First-principles data

| compound | space group | system | theory | near-Fermi-level density of states (DOS, window half-width ≈ 0.2 eV) [states/eV per atom] |
|---|---|---|---|---|
| BaIrIn2 | Cmcm, #63 | +1% biaxial strain in (001), no Poisson relaxation | r2SCAN | 0.485 |